First-principles data

formula, case, functional, remark, mean Born effective charge of Be along a [e], mean Born effective charge of Be along b [e], mean Born effective charge of Be along c [e], mean Born effective charge of O along a [e], mean Born effective charge of O along b [e], mean Born effective charge of O along c [e]
rutile TiO2 supercell (16 formula units) with 1 Be and 2 Sb substituting for Ti atoms, "lowest arrangement found, stress-free, space group P1, the ideal rutile cell's axes a ≤ b", PBEsol on r²SCAN+rVV10 geometries, not checked against measurements; the rutile cell is partly reconstructed; the rutile cell can't hold a distortion that may lower it, 2.33, 1.67, 2.33, -2.74, -2.74, -3.29